DFT results

| Compound | Symmetry | System | Theory | Remark | Result |
|---|---|---|---|---|---|
| reaction Ru(C2H5)Cp(CO)2* + O* → Ru(cyclo[CCHCHCHCH])(C2H5)(CO)2* + OH* on Ru(0001) | - | - | optB88-vdW//rev-vdW-DF2 | the same calculation in rev-vdW-DF2 missed its lab check | ΔE‡ from the separately adsorbed reactants 1.21 eV |
| aqueous [Mg(C$_2$H$_4$NO$_2$)(H$_2$O)$_4$]⁺ ion | - | octahedral, singlet, ligand bound by 1 amine N and 1 carboxyl O; ligand, in any protonation state: glycinate | ωB97M-V/SMD//B3LYP-D4 with no outer waters | - | Mg partial atomic charge (IAO) 1.65 e; intrinsic atomic orbital charge on the glycinate ligand -0.87 e; mean IAO charge of the aqua ligands 0.05 e; IAO partial charge of the most positively charged hydrogen atom 0.435 e |
| gas-phase reaction Al(CH3CH(CH2)CH3)2I → AlH(CH3CH(CH2)CH3)I + CH3C(CH2)CH3 | - | - | PBE0-D3(BJ) | the same calculation in ωB97M-V missed its lab check on main-group barriers; the saddle lies below the separated products | activation enthalpy of an individual reaction step at 298 K 100.8 kJ/mol; entropy of activation at 298 K and 1 bar for a single step -12 J/(mol K) |
| Cu$_2$O(100) surface bearing 5.6 bridging OH groups per nm², representing the native oxide of copper | - | H2O adsorbed on a full inhibitor layer of 3-hexyne (bound by hexyne + H* → C6H11*; 2.8 per nm²), 1.43 nm² cell, gas at 10 Pa | transition-state theory on rev-vdW-DF2//r2SCAN+rVV10 | r2SCAN+rVV10 missed its lab check on layers' densities and losses | log10 of the equilibrium fractional coverage by the intact molecule at 250 °C, ignoring reactions -7.6 |
| an O vacancy with added H near the interface of amorphous SiO2 on amorphous InGaZnO4 | - | 0.3 Å into the amorphous SiO2 from interface 1 | hybrid DFT (HSE06) | one site in one model; not checked against measurements | binding energy E$_b$ referenced to an isolated H atom, positive for a bound state, with the defect charge unchanged at +1 3.82 eV |
| cerium-doped tetragonal-phase ZrO$_2$ (P42/nmc), doping level 6.25% of cation sites | - | clamped to the polar phase's (001) plane at +1% biaxial strain, in its own lowest orientation, one quasi-random Zr30Ce2O64 cell | r2SCAN+rVV10 | this method missed its lab check | average clamped static dielectric constant 62.7; clamped static out-of-plane κ for a fourfold axis lying in the film plane 80.1; minimum principal static dielectric constant (clamped, constant strain) 18.8; median principal value of the static relative permittivity tensor, constant strain 80.0; maximum principal value of the clamped static dielectric tensor (constant strain) 89.3 |
| gaseous MnMe(CO)⁺ | - | cation of: carbonyl(methyl)manganese | ωB97M-V//ωB97X-D3(BJ) | - | multiplicity of the electronic ground state 6 |
| GeSi3 | P-4m2 | Ir on Ge's site, an ordered alloy | hybrid DFT (HSE06) | this method missed its lab check on levels | ZPL energy for electron capture by the +1 charge state 0.48 eV; reorganization energy for electron capture by the q = +1 defect 0.13 eV; average phonon energy for electron capture in charge state +1 32 meV; lower bound on the electron–phonon coupling strength (Huang–Rhys S) for electron capture at defect charge +1 4.1; classical barrier for nonradiative electron capture in the +1 charge state 0.23 eV; free-to-bound emission peak (radiative electron capture, initial q = +1) 0.35 eV |
| α-cristobalite SiO$_2$(101) with 4.9 Q³ silanols/nm² | - | N atom (in C7H13N2Zr; bonded to 2 C and Zr) of the adsorbed product of the step O-Zr(C5H5)(NMe2)2* + NH3 → O-Zr(C5H5)(NH2)(NMe2)* + HNMe2 (earlier: ZrCp(NMe2)3 binds at O-H and loses NMe2 as HNMe2), coverage 0.61 per nm² | r2SCAN+rVV10 | the product may have lower forms | minimum N–C bond length 1.44 Å; longest N–C bond length 1.46 Å; length of the N–Zr bond 2.03 Å; height relative to the topmost heavy atom of the surface before adsorption 2.6 Å |
| AlF$_3$ (amorphous) | - | ligand transfer F* + Hhfac → hfac* + HF, which hands hfac to a top Al atom (originally bonded to 5 F), 1.39 nm² cell | ωB97M-V//r2SCAN+rVV10 | not checked against measurements; one site of one small amorphous model; the product has a lower form | reaction energy ΔE = E(separated products) − E(separated reactants) 0.28 eV; reaction energy of the product desorption step 0.45 eV |
| rock-salt MgO with 4 Be for Mg in 16 formula units | - | one quasi-random cell, (001) film clamped to the lattice of VN, space group P1, pseudocubic axes a ≤ b | DFT (LDA) | not checked against measurements; includes local shifts around the defects | mean polar off-centring of magnesium along the a axis 0.033 Å; average polar displacement of Mg along b 0.037 Å; mean polar off-centring of magnesium along the c axis 0.078 Å; ionic dipole moment per unit volume from formal charges 47.4 μC/cm2 |
| GaP | F$\bar{4}$3m | He_i at a (110) anti-phase boundary (APB), after sliding sideways from the ideal structure, charge 0 | PBEsol on rescaled r2SCAN geometries (VASP) | not checked against measurements | segregation energy at the lowest-energy site in the fault (negative = bound) 0.008 eV; segregation energy at the lowest-energy site near the fault (negative = bound) -0.028 eV |
| amorphous InZnO_x (In/Zn = 1/3) | - | Zn atom (bonded to 4 O; 3.15 Å from the defect) at interstitial H (charge -1; as a hydroxyl; nearest metals Zn at 2.3 Å, Zn at 2.5 Å, Zn at 2.6 Å, In at 2.7 Å and Zn at 3.0 Å) | HSE06 on r2SCAN geometries | such values missed their lab check; a learned potential made the glass; it may ionize in a larger cell; metals trap two of the electrons, and in HSE06 such forms are almost never as stable as charge +1 | ⁶⁷Zn NQCC (C_Q) 15.2 MHz |
| CH$_2$F$_2$/(2×2)-O/Ir(111) with a quarter monolayer of fcc-site O | - | coverage 0.98 per nm², intact | r2SCAN+rVV10 | - | closest bonding distance of adsorbate F to surface Ir 2.62 Å; largest C-F bond length change, adsorbed minus free molecule 0.025 Å; largest C-H bond length change, adsorbed minus free molecule -0.002 Å |
| amorphous InGaO_x (In/Ga = 3/1) | - | In atom (bonded to 6 O; 3.63 Å from the defect) at an O vacancy (charge +2; the missing O was bonded to 2 In and 1 Ga; nearest metals In at 2.5 Å, In at 2.6 Å, Ga at 2.9 Å, Ga at 3.1 Å and In at 3.5 Å) | DFT (r2SCAN) | such values missed their lab check, which had only other elements; a learned potential made the glass | ¹¹⁵In nuclear quadrupole coupling constant (C_Q) 200 MHz; EFG asymmetry parameter η 0.58 |
| beta-Si3N4 | P63/m | Sn on Si's site, charge -2, Sn relaxed off the site, like an interstitial beside a vacancy, no free-carrier scattering, averaged over directions | PBEsol (partly with r2SCAN force constants) + T-matrix and Boltzmann transport | the same calculation in r2SCAN missed its lab check on dopants that give free carriers; the defect's scattering is probably a little low; this method makes the pure crystal's conductivity far too high; a defect's relative effect may be much too large | critical defect density n$_c$ for a 10% loss of lattice thermal conductivity (LTC) at 300 K 2.9e+18 cm⁻³; critical defect density n$_c$ for a 50% loss of lattice thermal conductivity (LTC) at 300 K 3.9e+19 cm⁻³ |
| gaseous ZnMe(GeH3) | - | name: (germyl)(methyl)zinc | ωB97M-V//ωB97X-D3(BJ) | - | Zn 4s contribution to the orbital occupied by the extra electron at the optimized anion geometry 35 %; Ge 4p contribution to the orbital occupied by the extra electron at the optimized anion geometry 8 %; C 2p contribution to the orbital occupied by the extra electron at the optimized anion geometry 7 %; Ge 4s contribution to the orbital occupied by the extra electron at the optimized anion geometry 6 %; H 1s contribution to the orbital occupied by the extra electron at the optimized anion geometry 5 %; excess-electron orbital weight outside the occupied free-atom shells (relaxed anion) 36 % |
| ligand-exchange equilibrium [MoO$_2$(C$_2$H$_3$O$_2$)(OH)(H$_2$O)$_2$] + C$_2$H$_4$O$_2$ ⇌ [MoO$_2$(C$_2$H$_3$O$_2$)(C$_2$H$_4$O$_2$)(OH)(H$_2$O)] + H$_2$O in water | - | ligand, in any protonation state: acetate | ωB97M-V/C-PCM//B3LYP-D4 with no outer waters | not checked against measurements, and ωB97M-V/SMD's mean absolute error on binding constants is 8.1 log units | log K at 25 °C -1.5 |
| zinc-blende InAs | F$\bar{4}$3m | As-site S, charge +1 | hybrid DFT (HSE06) | - | on-site IFC of S (isotropic) 5.8 eV/Å² |
| amorphous indium gallium zinc oxide with an atomic ratio of In:Ga:Zn = 2:1:3 | - | In atom (neighbours O at 2.09, 2.20, 2.21, 2.21, 2.25 and 2.27 Å; nearest metal Zn at 3.03 Å; 3.64 Å from the defect) at an O vacancy (charge +1; the missing O was bonded to 2 In and 2 Zn; nearest metals Zn at 2.0 Å, In at 2.0 Å, In at 2.4 Å, Zn at 2.8 Å and In at 3.4 Å) | HSE06 on r2SCAN geometries | a learned potential made the glass; it may ionize in a larger cell; this form is never the stable one in HSE06 | local s spin magnetization inside the PAW sphere 0.004 electrons; p-electron spin moment of the atom within its PAW sphere 0.000 electrons; d-orbital spin population in the atom's PAW sphere 0.000 electrons |
| periodic bulk crystal of ZrF$_4$ | C2/c | etch reaction ZrF4(s) + 3 iPrOH(g) → ZrF(OiPr)3(g) + 3 HF(g) | HSE06-D3(BJ)//r2SCAN+rVV10 | only r2SCAN+rVV10 has a lab check's verdict | energy change of the overall reaction per etched atom 3.35 eV |
| amorphous hydrogenated silicon carbide (a-SiC:H) containing 42 at.% hydrogen (Si$_{40}$C$_{44}$H$_{60}$ model) | - | one Ar atom | transition-state theory on rev-vdW-DF2 on r2SCAN+rVV10 geometries | not checked against measurements; the glass is a bond-switching model; uncertain by an order of magnitude or more; a real film may be far more permeable; in some cells the top is approximate, as no saddle converged | log10 permeability in mol/(m s Pa) at 25 °C (dilute-gas limit, median of 5 cells) -52.4; log10 permeability in mol/(m s Pa) at 200 °C (dilute-gas limit, median of 5 cells) -38.3; log10 permeability in mol/(m s Pa) at 400 °C (dilute-gas limit, median of 5 cells) -31.1 |
| reaction Mo(C6H6)* + O* → Mo(cyclo[CCHCHCHCHCH])* + OH* on Mo(110) | - | - | rev-vdW-DF2 | this method missed its lab check | ΔE‡ from the separately adsorbed reactants 1.51 eV |
| clean NiSi(010) (Pnma setting, b the shortest axis) | - | etch step CH3Cl(g) → CH3 (on 1 Si) + Cl (on 1 Si) (CH3Cl breaking its C-Cl bond), 1.13 nm² cell | transition-state theory on r2SCAN+rVV10 | not checked against measurements; a structure isn't fully relaxed; the surface is metastable, as it has a lower form | log10(rate/s⁻¹) per free site, from the gas at 1 Torr and 25 °C -0.9; log10(rate/s⁻¹) per free site, from the gas at 1 Torr and 250 °C 0.4; log10(rate/s⁻¹) per free site, from the gas at 1 Torr and 600 °C 1.4; log10 k$_{ads}$→TS (s⁻¹) at 25 °C, adsorbed state as reactant 0.6; log10 k$_{ads}$→TS (s⁻¹) at 250 °C, adsorbed state as reactant 5.7; log10 k$_{ads}$→TS (s⁻¹) at 600 °C, adsorbed state as reactant 8.4 |